Task: estimate the rev-vdW-DF2 result for the band of the Si-I stretch of I bonded to Si (mixed with the skeletal bend at SiH2 bonded to I and O; one mode per cell) at the reacting site before the step O-SiH2I* + H2O → O-SiH2(OH)* + HI (earlier: SiH2I2 binds at O-H and loses I as HI) on α-cristobalite SiO2(101) with 4.9 single silanols per nm² (1.6 nm² cell) (remark: not checked against measurements; less sure, as it couples to atoms that were held).
Answer: IR intensity per cell with the field normal to the surface 4.1 km/mol

Q: What does DFT (r2SCAN) give for vanadium substituting for Hf in tetragonal HfO2?
A: The number of unpaired electrons per defect of charge +1 is 0.0, the number of unpaired electrons per defect of charge 0 is 1, the number of unpaired electrons per defect of charge -1 is 2 and the number of unpaired electrons per defect of charge -2 is 3.